Ag3In2(PO4)3 [R-3c] was studied in HSE06 hybrid DFT, where its formation energy equals -1.72 eV atom⁻¹.
Within DFT (PBEsol), Ti2V3CrB2C4 [Amm2] is found to have a formation energy of -0.72 eV atom⁻¹.
La3GdW6O24 [P1, triclinic] was studied in HSEsol, where its formation energy equals -2.72 eV atom⁻¹.
Within r2SCAN meta-GGA, AlB2-type TiB2 [P6/mmm, hexagonal] is found to have a formation energy of -1.12 eV atom⁻¹. Experiment gives it a formation enthalpy of -324.1 kJ/mol (hexagonal).
Within r2SCAN meta-GGA, zinc-blende RuC is found to have a formation energy of 0.37 eV atom⁻¹.
Ba6MnNb4O18 [R-3m, rhombohedral] was studied in r2SCAN meta-GGA, where its formation energy equals -3.09 eV atom⁻¹.
inverse spinel MgIn2O4 [P4_122, tetragonal] was studied in r2SCAN meta-GGA, where its formation energy equals -2.15 eV atom⁻¹.
Hf3Zr3Os4Cd3 [I4mm, tetragonal] was studied in r2SCAN meta-GGA, where its formation energy equals -0.47 eV atom⁻¹.